[HSE06] 2H-molybdenum disulfide in P6₃/mmc, complex formed by Se at the S position and P at the S position (Se(S)–P(S)) (remark: P_S–Se_S(-1) has its parts in two layers; shallow levels aren't counted): most favorable charge state for all E_F from VBM to CBM = -1 e
[HSE06] scheelite-type silver pertechnetate(112) surface, O termination above O, O and O, from the bulk band edges: ionization potential (IP) = 8.15 eV
[DD-RSH-CAM] calcium oxide, F at the O position (F(O)) (remark: further charges may be stable): ε(1+/0) − E_v = 7.02 eV, E_c − ε(1+/0) = 0.04 eV
[HSE06] β-Ga2O3 in C2/m, C on O's site next to Sn on Ga's site (remark: C_O–Sn_Ga(+5) may not be converged): metastable ε(5+/4+) − E_v = 2.59 eV, metastable E_c − ε(5+/4+) = 1.59 eV
[r2SCAN+rVV10 with HSE06 band edges] hafnium trisulfide in Cmcm, H in an interstitial position (Hᵢ), in the growth that favours it most (remark: further charges may be stable): defect formation enthalpy with the Fermi energy at midgap = 1.51 eV
[r2SCAN] IGZO in P2/m, complex formed by N at the O position and Li at the Zn position (N(O)–Li(Zn)), an ordered alloy: pair binding energy (Li(Zn) (q = -1) + N(O) (q = 0) -> (Li(Zn)-N(O)) (q = -1), energy cost of separating the pair) = 0.01 eV, pair binding energy (Li(Zn) (q = -1) + N(O) (q = -1) -> (Li(Zn)-N(O)) (q = -2), energy cost of separating the pair) = -0.70 eV
[r2SCAN with HSE06 band edges] Cu₂CdGeTe₂S₂ in C2, Ni at the Cu position (Ni(Cu)): unpaired-electron count n_unp at a net charge of +1 = 2, unpaired-electron count n_unp at a net charge of 0 = 1
[r2SCAN+rVV10 with HSE06 band edges] zirconium nitride bromide in R3̄m, O at the N position (O(N)): E_c − ε(1+/0) = 0.10 eV
[r2SCAN+rVV10] HgAs₂(0001) surface in P3̄m1, half a layer of Hg termination above As, from the bulk band edges: ionization potential (IP) = 4.71 eV
[HSE06] Cu₂Sc₂O₅(001) surface in Pna2₁, half a layer of O termination above Cu, from the bulk band edges: E_vac − E_CBM = 3.53 eV
[r2SCAN with HSE06 band edges] CuInSiS₄ in I4̄, Sn at the In position (Sn(In)), in the growth that favours it most: defect formation enthalpy with the Fermi energy at midgap = 0.66 eV
[HSE06] argutite (germanium dioxide), missing Ge atom (v(Ge)) (remark: v_Ge(-4) may not be converged; v_Ge can rearrange into a lower defect): net spin magnetic moment m_s at defect charge -4 = 0 μB
[r2SCAN] alpha-pentalithium aluminate, self-trapped hole polaron: polaron binding energy = 0.85 eV, E_t − E_v = 2.21 eV, lattice deformation energy = 1.36 eV, activation energy for hopping = 0.38 eV
[r2SCAN with HSE06 band edges] CaMgB₁₄ in Imma, missing Ca atom (v(Ca)), in the growth that favours it most: defect formation energy of the +2 charge state for E_F at the valence band edge = 1.12 eV, defect formation energy of the +1 charge state for E_F at the valence band edge = 0.41 eV, defect formation energy of the 0 charge state for E_F at the valence band edge = 0.81 eV, defect formation energy of the -1 charge state for E_F at the valence band edge = 1.53 eV, defect formation energy of the -2 charge state for E_F at the valence band edge = 2.82 eV
[HSE06] K2NiF4-type Ba₂ZrO₄, Ni at the Zr position (Ni(Zr)) (remark: further charges may be stable): ε(0/1-) − E_v = 0.96 eV, E_c − ε(0/1-) = 3.64 eV, ε(1-/2-) − E_v = 1.63 eV, E_c − ε(1-/2-) = 2.97 eV
[r2SCAN] SrRhPt(101) surface in Imma, half a layer of Rh termination above Sr: shift of the outer Rh atoms toward the vacuum, relative to the slab midplane = -0.22 Å